DFT results

Q: What does HSE06 give for an N atom (bonded to 1 H at 1.02 Å and 3 Ga at 1.95 to 1.96 Å; 0.7 Å into the GaN from the interface) in a stack of SiO2 on (1-100) GaN (remark: one small model of the interface)?
A: The ground-state IAO charge of N is -0.84 e.

Task: estimate the HSE06 result for an N atom (bonded to 3 Si at 1.69 to 1.78 Å; 0.0 Å from the defect's centre; 0.2 Å into the Si from the interface) at an N dangling bond (backed by two Si) (charge +1; 0.2 Å into the Si from the interface) in a stack of SiO2/Si(110) structure after nitridation (remark: one small model of the interface; the defect has rebonded away from its first site).
Answer: ground-state IAO charge of N -1.06 e

Q: What does HSE06 give for an N atom (bonded to 3 Si at 1.73 to 1.86 Å; 3.0 Å from the defect's centre; 3.9 Å into the amorphous Si3N4 from the interface at the N face (000-1) of Al0.25Ga0.75N) at an N vacancy (charge +3; 1.8 Å into the amorphous Si3N4 from the interface at the N face (000-1) of Al0.25Ga0.75N) in a stack of Si3N4/Al0.25Ga0.75N stack with interfaces on the polar Al0.25Ga0.75N faces (remark: one small model of the interface)?
A: The ground-state IAO charge of N is -1.03 e.